Computed values

1. orthorhombic ZnPdYLa in #38: PBEsol formation energy from the elements -0.53 eV per atom
2. monoclinic Mg3LiTlO4 in #8: RPA@r²SCAN formation energy from the elements -2.32 eV per atom
3. LiRhTe2 in P-3m1: SCAN+rVV10 formation energy from the elements -0.71 eV per atom
4. trigonal PdV2SrO8 in #147: HSE06 formation energy from the elements -2.07 eV per atom